DFT results

## Ag2HgGeTe2S2 [#5]
G0W0 from r2SCAN, with spin-orbit coupling where it matters, averaged at 300 K, over all directions results
average electron effective mass (G0W0): 0.13 m_0